Calculated properties

r2SCAN+rVV10 predicts that Cu_2/Si(100)-(2×1) with each dimer capped by one OH and one H, all OH groups lying along one side of the row (lowest form found, unreacted with the surface) (remark: this method missed its lab check; an atom lies within the surface; includes the cost of raising sunken adatoms to the surface) has a −E_form per atom of the adsorbed cluster, relative to isolated adatoms (positive = stable) of 0.25 eV and a single-atom removal energy, referenced to an isolated adatom on the surface of 0.49 eV.

RPBE gives adsorbed In cluster of size n = 3 on Mo(110) (lowest form found, unreacted with the surface) (remark: the same calculation in r2SCAN+rVV10 missed its lab check) a −E_form per atom of the adsorbed cluster, relative to isolated adatoms (positive = stable) of 0.10 eV, a single-atom removal energy, referenced to an isolated adatom on the surface of 0.14 eV and a cluster binding energy per atom with respect to atoms in vacuum (> 0 if bound) of 2.67 eV.

RPBE gives a 5-atom Rh cluster on bare RuO2(110) (lowest form found, unreacted with the surface) (remark: the same calculation in r2SCAN+rVV10 missed its lab check; the slab's magnetism may be an artefact) a −E_form per atom of the adsorbed cluster, relative to isolated adatoms (positive = stable) of 1.24 eV, a single-atom removal energy, referenced to an isolated adatom on the surface of 2.03 eV, an energy per metal atom referenced to the bulk phase of the metal of 1.22 eV, a cluster binding energy per atom with respect to atoms in vacuum (> 0 if bound) of 3.76 eV and an energy to split into supported clusters of 3 and 2 atoms of 2.92 eV.

GGA-PBEsol predicts that a 3-atom Al cluster on bare GaAs(110) (lowest form found, unreacted with the surface) (remark: the same calculation in r2SCAN+rVV10 missed its lab check; the flat form isn't level) has a −E_form per atom of the adsorbed cluster, relative to isolated adatoms (positive = stable) of 0.37 eV, a single-atom removal energy, referenced to an isolated adatom on the surface of 0.66 eV, an energy per metal atom referenced to the bulk phase of the metal of 0.92 eV and a cluster binding energy per atom with respect to atoms in vacuum (> 0 if bound) of 2.89 eV.

GGA-PBEsol predicts that a cluster of 6 Mo atoms on graphene (lowest form found, unreacted with the surface) (remark: the same calculation in r2SCAN+rVV10 missed its lab check) has a −E_form per atom of the adsorbed cluster, relative to isolated adatoms (positive = stable) of 3.82 eV, an energy per metal atom referenced to the bulk phase of the metal of 2.90 eV, a cluster binding energy per atom with respect to atoms in vacuum (> 0 if bound) of 4.22 eV, an energy to split into supported clusters of 4 and 2 atoms of 5.14 eV and an energy to split into supported clusters of 3 and 3 atoms of 5.66 eV.

r2SCAN+rVV10 predicts that a 4-atom Pt cluster on monolayer MoS2 (lowest form found, unreacted with the surface) (remark: this method missed its lab check) has a −E_form per atom of the adsorbed cluster, relative to isolated adatoms (positive = stable) of 0.92 eV, a single-atom removal energy, referenced to an isolated adatom on the surface of 2.02 eV, an energy per metal atom referenced to the bulk phase of the metal of 2.09 eV, a cluster binding energy per atom with respect to atoms in vacuum (> 0 if bound) of 4.02 eV and an energy to split into supported clusters of 2 and 2 atoms of 3.03 eV.

r2SCAN+rVV10 predicts that Cu_2 on one layer of hexagonal BN (h-BN) (lowest form found, unreacted with the surface) (remark: this method missed its lab check) has a −E_form per atom of the adsorbed cluster, relative to isolated adatoms (positive = stable) of 1.08 eV, a single-atom removal energy, referenced to an isolated adatom on the surface of 2.16 eV, an energy per metal atom referenced to the bulk phase of the metal of 2.48 eV and a cluster binding energy per atom with respect to atoms in vacuum (> 0 if bound) of 1.65 eV.

rev-vdW-DF2 gives a 4-atom Ru cluster on β-Si₃N₄(101̄0) with 4.5 NH₂ and 4.5 NH per nm² (lowest form found, unreacted with the surface) (remark: the same calculation in r2SCAN+rVV10 missed its lab check; may include a change of the surface itself; rests on an intact structure that is metastable against reacting with the surface) a −E_form per atom of the adsorbed cluster, relative to isolated adatoms (positive = stable) of 1.99 eV and a single-atom removal energy, referenced to an isolated adatom on the surface of 3.73 eV.

GGA-PBEsol gives a 2-atom Mn cluster on bare TiN(111), ending in Ti (lowest form found, unreacted with the surface) (remark: the same calculation in r2SCAN+rVV10 missed its lab check; the slab's magnetism may be an artefact) a −E_form per atom of the adsorbed cluster, relative to isolated adatoms (positive = stable) of 0.17 eV, a single-atom removal energy, referenced to an isolated adatom on the surface of 0.34 eV and a cluster binding energy per atom with respect to atoms in vacuum (> 0 if bound) of 3.63 eV.

GGA-PBEsol gives adsorbed Ru cluster of size n = 4 on Pt(111) (lowest form found, unreacted with the surface) (remark: the same calculation in r2SCAN+rVV10 missed its lab check) a −E_form per atom of the adsorbed cluster, relative to isolated adatoms (positive = stable) of 0.90 eV, a single-atom removal energy, referenced to an isolated adatom on the surface of 1.55 eV, an energy per metal atom referenced to the bulk phase of the metal of 1.60 eV, a cluster binding energy per atom with respect to atoms in vacuum (> 0 if bound) of 6.17 eV and an energy to split into supported clusters of 2 and 2 atoms of 1.73 eV.

RPBE predicts that a 3-atom Fe cluster on W(110) (lowest form found, unreacted with the surface) (remark: the same calculation in r2SCAN+rVV10 missed its lab check) has a −E_form per atom of the adsorbed cluster, relative to isolated adatoms (positive = stable) of 0.10 eV, a single-atom removal energy, referenced to an isolated adatom on the surface of 0.17 eV, an energy per metal atom referenced to the bulk phase of the metal of 0.13 eV and a cluster binding energy per atom with respect to atoms in vacuum (> 0 if bound) of 4.14 eV.

GGA-PBEsol predicts that Ag_2 cluster on the bare (0001) surface of θ-TaN with Ta as the outermost layer (lowest form found, unreacted with the surface) (remark: the same calculation in r2SCAN+rVV10 missed its lab check) has a −E_form per atom of the adsorbed cluster, relative to isolated adatoms (positive = stable) of 0.02 eV, a single-atom removal energy, referenced to an isolated adatom on the surface of 0.04 eV, an energy per metal atom referenced to the bulk phase of the metal of -0.33 eV and a cluster binding energy per atom with respect to atoms in vacuum (> 0 if bound) of 3.42 eV.

r2SCAN+rVV10 gives a 2-atom Ti cluster on Cu(111) (lowest form found, unreacted with the surface) (remark: this method missed its lab check) a −E_form per atom of the adsorbed cluster, relative to isolated adatoms (positive = stable) of 0.14 eV, a single-atom removal energy, referenced to an isolated adatom on the surface of 0.27 eV, an energy per metal atom referenced to the bulk phase of the metal of 1.34 eV and a cluster binding energy per atom with respect to atoms in vacuum (> 0 if bound) of 3.54 eV.

r2SCAN+rVV10 predicts that an adsorbed rhodium cluster of 3 atoms on clean MgO(100) (lowest form found, unreacted with the surface) (remark: this method missed its lab check) has a −E_form per atom of the adsorbed cluster, relative to isolated adatoms (positive = stable) of 1.30 eV, a single-atom removal energy, referenced to an isolated adatom on the surface of 2.12 eV, an energy per metal atom referenced to the bulk phase of the metal of 2.97 eV and a cluster binding energy per atom with respect to atoms in vacuum (> 0 if bound) of 2.82 eV.

GGA-PBEsol predicts that adsorbed Ni cluster of size n = 6 on Rh(111) (lowest form found, unreacted with the surface) (remark: the same calculation in r2SCAN+rVV10 missed its lab check) has a −E_form per atom of the adsorbed cluster, relative to isolated adatoms (positive = stable) of 0.58 eV, a single-atom removal energy, referenced to an isolated adatom on the surface of 0.88 eV, an energy per metal atom referenced to the bulk phase of the metal of 0.58 eV, a cluster binding energy per atom with respect to atoms in vacuum (> 0 if bound) of 4.88 eV, an energy to split into supported clusters of 4 and 2 atoms of 1.40 eV and an energy to split into supported clusters of 3 and 3 atoms of 1.30 eV.

GGA-PBEsol gives an adsorbed copper cluster of 2 atoms on clean InP(110) (lowest form found, unreacted with the surface) (remark: the same calculation in r2SCAN+rVV10 missed its lab check; an atom lies within the surface; includes the cost of raising sunken adatoms to the surface; rests on an intact structure that is metastable against reacting with the surface) a −E_form per atom of the adsorbed cluster, relative to isolated adatoms (positive = stable) of 0.38 eV and a single-atom removal energy, referenced to an isolated adatom on the surface of 0.77 eV.